r2SCAN+SOC run on V3WRu2(010) surface (Cmmm), d_slab = 19.1 Å finished: surface energy σ = 3.09 J/m^2
DFT (PBEsol) run on YAl (Cmcm), (001) surface, 6.6 Å film finished: surface energy σ = 1.26 J/m^2
HSE06 hybrid DFT run on BaZn2Sb2 (P-3m1), (10-11) surface, 10.5 Å film (remark: doubtful: it includes the strain energy of another functional's geometry) finished: surface energy σ = 0.26 J/m^2
HSE06 hybrid DFT run on TiNb2Si6 (C222), (001) surface, 19.7 Å film (remark: doubtful: it includes the strain energy of another functional's geometry) finished: surface energy σ = 2.58 J/m^2
DFT (PBEsol) run on Ti5RhCo4(101) surface (P4/mmm), d_slab = 11.5 Å finished: surface energy σ = 2.64 J/m^2
HISS run on CaP4(010) surface (P21/c), d_slab = 5.2 Å (remark: doubtful: it includes the strain energy of another functional's geometry) finished: surface energy σ = 0.84 J/m^2
DFT (PBEsol) run on Ta5WMo6 (Immm), (001) surface, 20.3 Å film finished: surface energy σ = 3.05 J/m^2
HSE06 hybrid DFT run on PtAg2 (P-3m1), (10-11) surface, 4.6 Å film (remark: doubtful: it includes the strain energy of another functional's geometry) finished: surface energy σ = 1.34 J/m^2
DFT (PBEsol) run on MgCd4O5 (I-4), (100) surface, 15.7 Å film finished: surface energy σ = 1.48 J/m^2
HSE06 hybrid DFT run on CoCu6Al(11-20) surface (R-3m), d_slab = 6.0 Å (remark: doubtful: it includes the strain energy of another functional's geometry) finished: surface energy σ = 1.44 J/m^2
SevenNet-l3i5 (machine-learned potential) run on SmZn2Al2(100) surface (I4/mmm), d_slab = 8.3 Å (remark: not the ground state) finished: surface energy σ = 1.00 J/m^2
r2SCAN+SOC run on ordered Sc2In0.5Ga0.5N(11-20) surface (P-6m2), d_slab = 6.4 Å (remark: doubtful: it includes the strain energy of another functional's geometry) finished: surface energy σ = 1.48 J/m^2
DFT (PBEsol) run on PdPbF6(11-20) surface (R-3m), d_slab = 7.3 Å finished: surface energy σ = 0.13 J/m^2
HSE06 hybrid DFT run on Ag2Zn3Ga2(100) surface (C2/m), d_slab = 4.3 Å (remark: doubtful: it includes the strain energy of another functional's geometry) finished: surface energy σ = 0.83 J/m^2
HSE06 hybrid DFT run on Al3B2As5(100) surface (Imm2), d_slab = 5.6 Å finished: surface energy σ = 0.86 J/m^2
HSE06 hybrid DFT run on Sc3Ag2Ga4 (C2/m), (001) surface, 14.5 Å film (remark: doubtful: it includes the strain energy of another functional's geometry) finished: surface energy σ = 1.13 J/m^2
vdW-DF2 run on ordered Cd0.75Hg0.25S0.75Se0.25(010) surface (Cm), d_slab = 6.3 Å (remark: doubtful: it includes the strain energy of another functional's geometry) finished: surface energy σ = 0.36 J/m^2
MACE-MPA-0 (machine-learned potential) run on BaIrO3 (P63mc), (10-10) surface, 19.8 Å film finished: surface energy σ = 0.54 J/m^2
DFT (PBEsol) run on MoPd2(0001) surface (R-3m), d_slab = 20.2 Å finished: surface energy σ = 1.38 J/m^2
HSE06 hybrid DFT run on ordered Ge0.5Si0.5C(100) surface (Ama2), d_slab = 13.2 Å (remark: doubtful: it includes the strain energy of another functional's geometry) finished: surface energy σ = -0.36 J/m^2
optB88-vdW run on CaIrGa3 (I4mm), (100) surface, 4.2 Å film (remark: doubtful: it includes the strain energy of another functional's geometry) finished: surface energy σ = 0.96 J/m^2
TM run on Pt7Au2 (P-31m), (0001) surface, 13.7 Å film (remark: doubtful: it includes the strain energy of another functional's geometry) finished: surface energy σ = 2.01 J/m^2
r2SCAN+SOC run on ordered Cd0.75Zn0.25S0.5Te0.5(11-20) surface (P3m1), d_slab = 10.7 Å (remark: doubtful: it includes the strain energy of another functional's geometry) finished: surface energy σ = 0.25 J/m^2
DFT (PBEsol) run on TiPd4Al3(11-20) surface (R-3m), d_slab = 10.9 Å finished: surface energy σ = 1.49 J/m^2
r2SCAN+D4 run on K2TlPO4(100) surface (Imm2), d_slab = 11.3 Å finished: surface energy σ = 0.47 J/m^2
HSE03 run on MgRuO4(001) surface (P2/c), d_slab = 7.6 Å (remark: doubtful: it includes the strain energy of another functional's geometry) finished: surface energy σ = 0.60 J/m^2
N12 run on NbWMo(110) surface (I4mm), d_slab = 11.2 Å (remark: doubtful: it includes the strain energy of another functional's geometry) finished: surface energy σ = 3.11 J/m^2
mBEEF run on BaHAt (P4/nmm), (100) surface, 7.1 Å film (remark: doubtful: it includes the strain energy of another functional's geometry) finished: surface energy σ = 0.32 J/m^2
HSE06 hybrid DFT run on Mg2Tl(10-10) surface (P-62m), d_slab = 7.0 Å (remark: doubtful: it includes the strain energy of another functional's geometry) finished: surface energy σ = 0.60 J/m^2
TM run on V2WB6 (P6/mmm), (10-10) surface, 9.0 Å film (remark: doubtful: it includes the strain energy of another functional's geometry) finished: surface energy σ = 3.06 J/m^2
HSE06 hybrid DFT run on KNaLaNbO5(100) surface (P4/nmm), d_slab = 11.5 Å finished: surface energy σ = 0.78 J/m^2
rMS-RPBEl run on CaYAuAg(110) surface (F-43m), d_slab = 5.0 Å (remark: doubtful: it includes the strain energy of another functional's geometry) finished: surface energy σ = 0.69 J/m^2